Compound; Space group; Theory; Remark; Magnetic moment per atom [μ_B/atom]
C15 ThIr2; -; r²SCAN; -; 0.00
Ta3BeB5 (tantalum beryllium boride); R32; r²SCAN; -; 0.00
CsTa3MoSi8N16; Pmm2; r²SCAN; the magnetic order is undecided; 0.02
ZnBe4PoTe4; R3m; r2SCAN+rVV10; -; 0.00
AgAu2TaTe4; P4/n; r2SCAN+rVV10; -; 0.00
Nb11ReSi24; C222; r²SCAN; -; 0.00
YThN2 (yttrium thorium nitride); R-3m; r2SCAN+rVV10; -; 0.00
Na3VO4 (sodium vanadium oxide); I-42m; r²SCAN; -; 0.00
SrPtSi (strontium platinum silicide); P2_13; r2SCAN+rVV10; -; 0.00
Fe3Si4O10(OH)2; P1; r2SCAN+U+rVV10; the magnetic order is undecided; 0.57
GdZr6WO16 (gadolinium zirconium tungsten oxide); I422; r²SCAN; the magnetic order is undecided; 0.33
TiNb4Si2Sb; C2/m; r²SCAN; -; 0.00
CsZn4Al5Te12 (cesium zinc aluminum telluride); P1; r2SCAN+rVV10; -; 0.00
Ba4Zr3TiO12; I4mm; r²SCAN; -; 0.00
La2InAlO6 (lanthanum indium aluminum oxide); P2_1/c; r2SCANh; -; 0.00
La11AgAl6B60 (lanthanum silver aluminum boride); Pmm2; r²SCAN; -; 0.00
YTi27V26C54 (yttrium titanium vanadium carbide); P-3m1; r²SCAN; -; 0.00
K-Mg-Bi compound KMgBi; Pnma; r²SCAN; -; 0.00
AuVO4; C2/c; HSE; -; 0.00
Zr4Pb3C2 (zirconium lead carbide); P-6m2; r²SCAN; -; 0.00
ZrTaN3 (zirconium tantalum nitride); P6_3cm; r²SCAN; -; 0.00
Al; Immm; r²SCAN; -; 0.00
CuInTe2; P41212; r2SCAN+rVV10; -; 0.00
La8Pb5Sb; I-4; r2SCAN+rVV10; -; 0.00
Rb-Pt-Sn compound Rb2PtSn3; P-62m; r2SCAN+rVV10; -; 0.00
Zr5N7 (zirconium nitride); C2/m; r²SCAN; -; 0.00
Na-Sr-Zr-Zn compound NaSr2Zr2Zn8; R3m; GGA-PBEsol; -; 0.00
Ti5Ge3; P63/mcm; r²SCAN; -; 0.00
langasite-type La3Zn3Ge2SbO14; -; r²SCAN; -; 0.00
NaSr6O6F; R-3; r²SCAN; -; 0.00
Ti6IrSnO; Pmn21; GGA-PBEsol; -; 0.00
Rb11Na6MoBi5Cl; P31m; r2SCAN+rVV10; the magnetic order is undecided; 0.21